Calculated properties

polar o-HfO$_{2}$ with 6.25% of the cations replaced by La and 1.56% of the O sites left vacant as compensation, ε$_{xx}$ = ε$_{yy}$ = -1% referred to the polar phase's (111) plane, this phase's own lowest-energy orientation, one SQS realization, Hf$_{30}$La$_{2}$O$_{63}$ by r²SCAN+rVV10 -> mean atomic charge of La from Bader analysis 2.13 e, mean atomic charge of Hf from Bader analysis 2.72 e, mean atomic charge of O from Bader analysis -1.36 e